Simulation summary

We ran DD-PBE0 on HSE06 geometries on a nearest-neighbor Hf_Al–Y_Al pair in aluminum nitride (charge -1, spin 1, about Cs symmetry, nucleus: Al with 4 N at 1.80 to 1.92 Å, 3.27 Å from the atom with the most spin, mean of 2 alike) and found that its quadrupole coupling constant C_Q(²⁷Al) is -5.38 MHz and its ∫(ρ↑ − ρ↓) dV over the atom's Voronoi cell is 0.016 electrons. When interstitial Ru in α-Al2O3 (R-3c) (charge 0, spin 1, about S6 symmetry, nucleus: Al with 6 O at 1.85 to 2.01 Å, 2.81 Å from the atom with the most spin, mean of 6 alike) is calculated with r2SCAN on HSE06 geometries (remark: the ground state is unsure), the quadrupole coupling constant C_Q(²⁷Al) is -1.82 MHz and the ∫(ρ↑ − ρ↓) dV over the atom's Voronoi cell is -0.002 electrons.